{"compound": "amorphous Al55Si36Y9 oxide", "method": "a learned potential", "density ρ [g/cm^3]": 2.869, "total atomic number density [atoms/nm³]": 77.39, "mean coordination of the cations": 4.433}